Formula	Space group	System	measured	Method	Remark	Result
Cd3Se2Te	P3m1	P3m1 chemical order, 17% hetero-pairs	-	r2SCAN+D4	doubtful: it includes the strain energy of another functional's geometry	E − E(P3m1 order, 33% unlike pairs) -1.102 meV atom⁻¹
wurtzite aluminium antimonide	-	-2.25% [0001] uniaxial strain	unstrained AlSb (F-43m): smallest direct gap 2.2 eV	HSE06@PBE	-	computed min. direct gap 1.361 eV
rock-salt zinc(II) oxide	Fm-3m	biaxially strained by -0.5% in the (001) plane	-	WC	doubtful: it includes the strain energy of another functional's geometry	strain-induced change in total energy 0.074 meV atom⁻¹
CoFeMnNi	Pmm2	-0.8% [100] uniaxial strain	-	MACE-MPA-0 (machine-learned potential)	-	strain-induced change in total energy 0.292 meV atom⁻¹; stress along the uniaxial loading direction (positive for tension) -1.044 GPa
AlO4ScZn	R3m	biaxially strained by -0.75% in the (0001) plane	-	PET-OMat-S (machine-learned potential)	-	atomic volume 11.0 Å3/atom
η-Cu2In	-	-	formation enthalpy -24 kJ/mol (η)	DFT-LDA	doubtful: it includes the strain energy of another functional's geometry	formation energy from the elements 0.11 eV per atom
ReS2Se2V	-	sheet	-	GGA-PBEsol	doubtful	E_vac − E_VBM 5.41 eV
titanium orthosilicate (TiSiO4)	Cmmm	under an applied pressure of 5 GPa	-	rigid-ion Morse (force field)	-	atomic volume 9.2 Å3/atom